{"compound": "bare Al(110) following bromine adsorption, 6.7 × 10¹⁴ cm⁻² Br added", "system": "0.90 nm^2 surface supercell", "method": "r2SCAN+rVV10", "remark": "from a provisional projection", "mean Br-Al ICOHP (added Br bonded to 2 Al) [eV]": -3.72, "mean Br-Al bond order ICOBI (added Br bonded to 2 Al)": 0.53}
{"compound": "initially pristine α-Al2O3(0001) with HBr adsorbed at 2.9 nm⁻²", "system": "1.37 nm^2 surface supercell", "method": "r2SCAN+rVV10", "remark": "from a provisional projection", "mean Br-Al ICOHP (added Br bonded to 1 Al) [eV]": -7.34, "mean Br-Al bond order ICOBI (added Br bonded to 1 Al)": 0.96}